Simulation summary

[RPBE] (114)[1-10] STGB in C11b WSi2 (remark: not checked against measurements): grain boundary formation energy = 1.825 J m-2
[scalar-relativistic Hartree-Fock] free pair of neutral fluorine and zinc atoms, lowest electronic state found, relative to the separated-atom limit (remark: not checked against measurements): V(r = 0.45 Å) = 718.7 eV, V(r = 0.5 Å) = 518.6 eV, V(r = 0.6 Å) = 288.5 eV, V(r = 0.7 Å) = 171.2 eV, V(r = 0.8 Å) = 105.3 eV, V(r = 0.9 Å) = 64.30 eV